{"compound": "a-Si₃N₄ with an areal density of 4.3 per nm² for NH₂ and 4.3 per nm² for NH", "system": "thiophene adsorbed, 1.16 nm² supercell", "method": "r2SCAN+rVV10", "remark": "one patch of a glass that a learned potential made; the slab has a lower form", "shortest distance from the molecule's H to the surface's N [Å]": 2.52, "net Bader charge of the adsorbed molecule [e]": -0.01}
{"compound": "AlN(0001), with NH2 on three in four of the top Al atoms and NH3 on the rest, carrying the product of N-H* + Ru(EtCp)2 → N-Ru(EtCp)* + EtCpH", "system": "H2 adsorbed, 1.00 nm² supercell", "method": "r2SCAN+rVV10", "remark": "the polar slab has an unscreened field; the precursor's own reaction is doubtful; the reference surface relaxed to a lower form", "shortest distance from the molecule's H to the surface's N [Å]": 2.84, "net Bader charge of the adsorbed molecule [e]": 0.00}